DFT results

Crystal, Space group, Case, Theory, Remark, Result
moganite (silica), -, "uniaxial ε_[001] = +2%, ε_⊥ = 0", Vashishta (force field), -, E_strain 0.962 meV per atom; uniaxial normal stress (compression negative) 1.182 GPa
cassiterite (tin dioxide), -, ε_biax = -1% in the (110) plane, AM05, -, E_strain 4.362 meV per atom; mean biaxial stress (tension positive) -5.467 GPa
cubic Laves phase Au₂Pb, -, ε_biax = +1% in the (001) plane, r2SCAN, -, E_strain 1.478 meV per atom; mean biaxial stress (tension positive) 0.930 GPa
Nb3Au, Pm-3n, "+4.5% uniaxial strain along [110], other dimensions held", PET-OMAD-S (machine-learned potential), -, E_strain 24.78 meV per atom; uniaxial normal stress (compression negative) 9.822 GPa
CoNiSi₄, "C2/m, No. 12", ε_biax = -2.4% in the (001) plane, GFN1-xTB (tight binding), -, E_strain 5.015 meV per atom; mean biaxial stress (tension positive) -2.546 GPa
GeSiC2, P3m1, +1.2% biaxial strain in the (11-20) plane, MACE-MPA-0 (machine-learned potential), -, E_strain 4.298 meV per atom; mean biaxial stress (tension positive) 4.912 GPa
ordered Mg₀.₅Zn₀.₅O, "P3m1, No. 156", ε_biax = +0.5% in the (0001) plane, SevenNet-l3i5 (machine-learned potential), -, E_strain 0.370 meV per atom; mean biaxial stress (tension positive) 0.957 GPa
Ga7As6Sb, I-4m2, -0.8% biaxial strain in the (001) plane, PET-OMat-S (machine-learned potential), -, E_strain 0.958 meV per atom; mean biaxial stress (tension positive) -0.785 GPa
SnSi₂O₆, "C222, No. 21", ε_biax = +1.5% in the (100) plane, MACE-MPA-0 (machine-learned potential), -, E_strain 2.895 meV per atom; mean biaxial stress (tension positive) 1.862 GPa
ordered Ta₀.₂Nb₀.₈N, "Amm2, No. 38", "(001) in-plane biaxial strain of +1.6%, no out-of-plane cell relaxation", PET-MAD-S 1.6 (machine-learned potential), -, E_strain 12.16 meV per atom; mean biaxial stress (tension positive) 10.96 GPa
ordered Cd₀.₂₅Zn₀.₇₅O, "Amm2, No. 38", ε_biax = -1% in the (001) plane, PBE, -, E_strain 0.671 meV per atom; mean biaxial stress (tension positive) -0.849 GPa
CdZnSnO₄, "Imma, No. 74", -1.5% [100] uniaxial strain, PBEsol, -, E_strain 1.137 meV per atom; uniaxial normal stress (compression negative) -1.746 GPa
GaAlNP, P3m1, -3% biaxial strain in the (0001) plane, PBE, -, E_strain 19.14 meV per atom; mean biaxial stress (tension positive) -6.816 GPa
L12 Ag₃In, -, ε_biax = +1.6% in the (111) plane, PBE+D3(BJ), doubtful, E_strain 2.236 meV per atom
AgCu₂Sn, "Amm2, No. 38", ε_biax = +1.5% in the (100) plane, PET-MAD-S 1.6 (machine-learned potential), -, E_strain 2.531 meV per atom; mean biaxial stress (tension positive) 1.711 GPa
ordered Hf₀.₂Zr₀.₄Ti₀.₄N, "I4/mmm, No. 139", ε_biax = -2.4% in the (110) plane, SevenNet-0 (machine-learned potential), -, E_strain 27.60 meV per atom; mean biaxial stress (tension positive) -17.58 GPa
orthorhombic ZnGeN2, Pna21, -1.5% biaxial strain in the (001) plane, PBEsol, -, E_strain 7.207 meV per atom
ordered Zr₀.₅Ti₀.₅O₂, "I4̄m2, No. 119", "uniaxial ε_[110] = +2.4%, ε_⊥ = 0", PET-OMAD-S (machine-learned potential), -, E_strain 5.891 meV per atom; uniaxial normal stress (compression negative) 6.090 GPa
HfSnSeS₃, -, "2D form, uniaxial strain of -2% parallel to the shortest primitive vector", PBEsol, -, "E_strain 3.798 meV per atom; σ_2D (uniaxial, tensile positive) -1.563 N/m"
ordered AlSb₀.₂₅P₀.₇₅, "P4̄3m, No. 215", +1% [001] uniaxial strain, MACE-MPA-0+D3(BJ) (machine-learned potential), -, E_strain 0.465 meV per atom; uniaxial normal stress (compression negative) 0.690 GPa
rutile (titanium dioxide), -, ε_biax = -0.75% in the (001) plane, r2SCAN, -, E_strain 1.623 meV per atom; mean biaxial stress (tension positive) -2.956 GPa
Bi₃SbTe₆, "Pm, No. 6", ε_biax = +3% in the (001) plane, PBEsol+D3(BJ), doubtful: it includes the strain energy of another functional's geometry, E_strain 20.33 meV per atom
InGaO₃, "Cm, No. 8", ε_biax = +1.5% in the (100) plane, PBE, -, E_strain 2.827 meV per atom; mean biaxial stress (tension positive) 2.398 GPa
Ti3MoAl8, Imm2, "-3% uniaxial strain along [100], other dimensions held", EAM (force field), -, E_strain 3.999 meV per atom; uniaxial normal stress (compression negative) -2.805 GPa
KNbO₃ (potassium niobate), "Amm2, No. 38", -2% [100] uniaxial strain, LDA, -, E_strain 5.834 meV per atom; uniaxial normal stress (compression negative) -7.261 GPa
zinc-blende ZnS, F-43m, "+1% biaxial strain in the (111) plane, other dimensions held", r2SCAN, -, E_strain 2.035 meV per atom; mean biaxial stress (tension positive) 1.806 GPa
NbW₃C₄, "Imm2, No. 44", ε_biax = -1.5% in the (100) plane, MACE-MPA-0 (machine-learned potential), -, E_strain 12.65 meV per atom; mean biaxial stress (tension positive) -12.91 GPa
Zr₃CN₂, "P3̄m1, No. 164", ε_biax = +1.5% in the (112̄0) plane, PET-OMat-S (machine-learned potential), -, E_strain 7.764 meV per atom; mean biaxial stress (tension positive) 6.580 GPa
ordered In₀.₅Ga₀.₅Se₀.₇₅Te₀.₂₅, "P3m1, No. 156", strained +2.25% in shear between [11̄00] and [0001], rev-vdW-DF2, -, E_strain 0.401 meV per atom; stress in shear 0.197 GPa
ordered SnS₁.₅Te₀.₅, "Ima2, No. 46", strained +4.5% in shear between [100] and [001], MACE-MPA-0 (machine-learned potential), -, E_strain 2.500 meV per atom; stress in shear 0.646 GPa
CrF2, P21/c, +2.4% biaxial strain in the (100) plane, CHGNet 0.3.0+D3(BJ) (machine-learned potential), -, E_strain 1.192 meV per atom; mean biaxial stress (tension positive) 0.187 GPa
Pb₂AlNbO₆, "P4/mmm, No. 123", ε_biax = -1% in the (001) plane, PBEsol, -, E_strain 2.911 meV per atom; mean biaxial stress (tension positive) -3.902 GPa